Simulation summary

compound & symmetry & case & theory & remark & result \\
\hline
Al2BP2As & I-4m2 & (100) surface, 3.6 Å film & GGA-PBEsol & - & surface formation energy 0.68 J m⁻² \\
LaYAgZn(110) & No. 99 & 10.2 Å slab & WC & - & electronic density of states near the Fermi level (within about 0.2 eV) 1.083 states/eV per atom \\
half-Heusler ScNiBi(110) & - & 4.4 Å slab & GGA-PBEsol & - & electron affinity 3.51 eV \\
KV3Sb5 & P6/mmm & Si substituting for Sb (3-fold site), 1 in 15 & HSE & - & electronic density of states near the Fermi level (within about 0.4 eV) 0.405 states/eV per atom \\
beta-thorium disilicide & - & V_Si^{×} defect, 24-atom simulation cell & GGA-PBEsol & - & electronic density of states near the Fermi level (within about 0.4 eV) 0.608 states/eV per atom \\
Cd3Zn5Te8 & No. 25 & I_Te defect (site 5 of 6), 1 out of 16 & GGA-PBEsol & doubtful & substitution energy 0.59 eV \\
MgLa2Ir3Ge4 & No. 21 & Pb_Ge defect (site 1 of 3), 1 out of 12 & r2SCAN+SOC & - & electronic density of states near the Fermi level (within about 0.4 eV) 0.536 states/eV per atom \\
MgSnZn2O4 & No. 8 & V_Zn^{×} defect (site 2 of 2), 32-atom simulation cell & r²SCAN & - & calculated maximum bandgap in the neighbourhood of the Fermi energy 2.050 eV; calculated E_LUMO − E_HOMO 2.050 eV \\
CoCuAl2 & Fm-3m & Zn substituting for Cu, 1 in 8 & HSE & doubtful & substitution energy 0.70 eV \\
K4Pt2TeSe3 & No. 8 & - & HSE & - & enthalpy of formation -1.03 eV/atom \\
Mn4Fe2GeSi & No. 115 & - & r2SCAN+rVV10 & - & electronic density of states near the Fermi level (within about 0.4 eV) 0.651 states/eV per atom; spin polarisation in the vicinity of the Fermi level -1.22 %; maximum atom-resolved spin moment 3.339 μ_B \\
Na3GaI4 & I4/mmm & (100) surface, 9.6 Å film & HSE & - & average nearest-neighbour interatomic distance 3.192 angstrom; slab thickness between the outermost nuclei 6.761 angstrom; min. internuclear distance 3.135 angstrom \\
Mn3Co3Si2 & R3m & (11-20) surface, 3.9 Å film & HSE03 & - & magnetization M 2.21 μB per atom \\
CV2 & P-3m1 & - & GGA-PBEsol & - & electronic density of states near the Fermi level (within about 0.4 eV) 0.636 states/eV per atom \\
SrZnBiF & No. 129 & Sn_Bi defect, 1 out of 8 & r2SCAN+rVV10+SOC & - & substitution energy -0.01 eV \\
Nb2Au(100) & No. 129 & 8.4 Å slab & r²SCAN & - & surface formation energy 2.18 J m⁻² \\
NiCu2Al2(010) & No. 8 & 5.3 Å slab & r²SCAN & - & average nearest-neighbour interatomic distance 2.457 angstrom; slab thickness between the outermost nuclei 3.515 angstrom; min. internuclear distance 2.413 angstrom \\
Zn5SSe2Te2 & I-4m2 & Sb substituting for Zn (next to 4 Te), 1 in 15 & r²SCAN & - & total spin moment per cell 1 μ_B; maximum atom-resolved spin moment 0.321 μ_B \\
RbK2H2F(110) & No. 139 & 11.2 Å slab & r²SCAN & - & electron affinity 0.35 eV \\
Au2Ni3Sn2 & No. 166 & - & MACE-MPA-0 (machine-learned potential) & - & elastic modulus C44 20.50 GPa; Hill-averaged Poisson ratio 0.390; longitudinal acoustic velocity (polycrystalline average) 3.756 km/s; aggregate shear-wave velocity VS 1.597 km/s; Debye temperature ΘD from the average sound velocity 212.1 K \\
In3Ga3AlAs7 & No. 8 & Fe_Ga defect (site 2 of 3), 1 out of 9 & r2SCAN+rVV10 & - & total spin moment per cell 5 μ_B; maximum atom-resolved spin moment 3.587 μ_B \\
NbRh2Zn(100) & No. 139 & 4.0 Å slab & HISS & - & electronic density of states near the Fermi level (within about 0.2 eV) 0.598 states/eV per atom \\
W2CoPt & I4/mmm & (100) surface, 3.8 Å film & GGA-PBEsol & - & electronic density of states near the Fermi level (within about 0.2 eV) 1.021 states/eV per atom \\
Ga2Al2N3P(11-20) & No. 160 & 6.5 Å slab & HISS & - & calculated lowest direct band-gap energy E_dir 2.417 eV \\